Task: estimate the r²SCAN result for Rh$_2$RuAl$_4$ (R3m, No. 160) (+2% biaxial strain in the (0001) plane).
Answer: total energy per atom referenced to zero strain 10.91 meV atom⁻¹ and average in-plane stress (σ$_{xx}$ + σ$_{yy}$)/2 (tensile > 0) 5.824 GPa

Q: What does MS1 give for Ti$_2$Ni$_4$SnGa (P4/mmm, No. 123)?
A: The mean atomic volume is 13.4 Å³/atom.

Task: estimate the HSE06 result for Ge$_4$SeTe$_3$ (Pm, No. 6) (at 6 GPa).
Answer: calculated E$_g$ 0.27 eV

Task: estimate the r²SCAN+D3(BJ) result for FeNb2S6 (Cm) (-0.8% uniaxial strain along [010]).
Answer: total energy per atom referenced to zero strain 0.555 meV atom⁻¹ and uniaxial stress (tension positive) -1.230 GPa

Task: estimate the LDA result for Rb$_2$AgCrI$_6$ (P$\bar{3}$m1, No. 164) (no spin).
Answer: energy referenced to the state obtained from a ferromagnetic (FM) initial guess 1526 meV per Cr atom

Task: estimate the PET-OMat-S+D3(BJ) (machine-learned potential) result for Ti2PtNiSi2 (R3m) (+2.4% uniaxial strain along [11-20]).
Answer: total energy per atom referenced to zero strain 5.762 meV atom⁻¹ and uniaxial stress (tension positive) 5.162 GPa

Task: estimate the HSE06 result for Ba$_3$SiN$_3$ (R$\bar{3}$, No. 148).
Answer: calculated lowest direct band-gap energy E$_{dir}$ 0.436 eV

Task: estimate the r²SCAN result for Pt$_{10}$PbGe (Pmmm, No. 47) (on the lattice of Pt10SnPb).
Answer: calculated E$_g$ 0.00 eV

Task: estimate the MACE-MPA-0 (machine-learned potential) result for V$_3$Al$_2$C$_2$N$_3$ (R3m, No. 160) (-1% biaxial strain in the (10-10) plane).
Answer: total energy per atom referenced to zero strain 2.418 meV atom⁻¹ and average in-plane stress (σ$_{xx}$ + σ$_{yy}$)/2 (tensile > 0) -4.458 GPa

Task: estimate the WC result for TaFe$_2$Al (P4/mmm, No. 123).
Answer: mean atomic volume 12.8 Å³/atom

Task: estimate the GGA-PBEsol result for Ta$_4$W$_5$ (C2/m, No. 12) (on the lattice of V4W5).
Answer: density of states within about 0.2 eV of the Fermi energy 0.415 states/eV per atom

Q: What does GGA-PBEsol give for TiNi$_3$Ge$_2$ (P6$_3$/mmc, No. 194) (-2.4% uniaxial strain along [0001])?
A: The density of states within about 0.4 eV of the Fermi energy is 0.681 states/eV per atom, the total energy per atom referenced to zero strain is 5.500 meV atom⁻¹ and the uniaxial stress (tension positive) is -5.813 GPa.

Q: What does MACE-MPA-0 (machine-learned potential) give for Mo$_4$NiGaS$_8$ (F$\bar{4}$3m, No. 216)?
A: The lowest zone-centre optic mode frequency (negative when imaginary) is 98.58 cm⁻¹.

Q: What does MACE-MPA-0 (machine-learned potential) give for TiNb9 (P4/mmm) (remark: without LO-TO splitting)?
A: The ω$_{max}$(Γ) is 211 cm⁻¹.

Task: estimate the HSE06 result for GeSe2 (I-42d) (at 6 GPa).
Answer: mean atomic volume 23.1 Å³/atom

Q: What does HSE06 give for delafossite CuGaO$_2$ (R$\bar{3}$m, No. 166) (+1.12% shear strain between [1-100] and [0001])?
A: The conduction-band effective mass is 0.46 m_e.